formula & symmetry & experimental value & functional & result \\
\hline
Mo3Ge2Si4 & Immm & - & r2SCAN & density 7.23 g/cm³; energy above competing phases 39 meV/atom; cohesive energy 5.14 eV/atom; states at Fermi level 0.07 per eV per atom \\
RbLiBa$_2$Th$_4$CO$_3$F$_{12}$ & C2/m & - & r²SCAN+rVV10 & density 7.18 g/cm³; energy above competing phases 70 meV/atom; cohesive energy 6.26 eV/atom \\
BaSr$_2$As$_2$S$_6$ & Cc & - & optB86b-vdW & density 3.85 g/cm³; energy above competing phases 33 meV/atom \\
high-temperature LaIr$_2$Si$_2$ & - & - & r2SCAN & density 10.93 g/cm³; energy above competing phases 23 meV/atom; cohesive energy 6.61 eV/atom; states at Fermi level 0.54 per eV per atom \\
Ag3Po & Pmmn & - & r2SCAN & density 10.23 g/cm³; energy above competing phases 80 meV/atom; cohesive energy 2.62 eV/atom; states at Fermi level 0.31 per eV per atom \\
stannite Cu$_2$HgSiTe$_4$ & - & density = 6.5416 g/cm³ (tetragonal, calculated from X-ray cell) & r²SCAN+rVV10 & density 6.53 g/cm³; energy above competing phases 0 meV/atom; cohesive energy 3.11 eV/atom \\
CuGeSiP$_3$ & Cm & - & r2SCAN & density 3.85 g/cm³; energy above competing phases 7 meV/atom; cohesive energy 3.97 eV/atom \\
Ta3CdP2S2 & P-6m2 & - & r2SCAN & density 8.88 g/cm³; energy above competing phases 20 meV/atom; cohesive energy 5.68 eV/atom; states at Fermi level 0.25 per eV per atom \\
SrScGe & I4/mmm & - & r2SCAN & density 4.15 g/cm³; energy above competing phases 50 meV/atom; cohesive energy 3.93 eV/atom; states at Fermi level 0.27 per eV per atom \\
Ti$_3$TaSi$_4$ & Pm & - & r2SCAN & density 6.13 g/cm³; energy above competing phases 17 meV/atom; cohesive energy 5.79 eV/atom; states at Fermi level 0.47 per eV per atom \\
Ta5WCrC5 & P4/nmm & - & r2SCAN & density 14.08 g/cm³; energy above competing phases 10 meV/atom; cohesive energy 8.01 eV/atom; states at Fermi level 0.28 per eV per atom \\
CsBaAu$_2$Al & Cmcm & - & r2SCAN & density 5.83 g/cm³; energy above competing phases 110 meV/atom; cohesive energy 3.10 eV/atom; states at Fermi level 0.75 per eV per atom \\